DFT results

Cu6O3Sn (space group R-3), (2-1-13)-oriented surface
functional: DFT-r2SCAN
surface energy γ: 1.09 J/m2

CaGeN3NaSr (space group C2/m), (20-1)-oriented surface
functional: DFT-r2SCAN
surface energy γ: 0.93 J/m2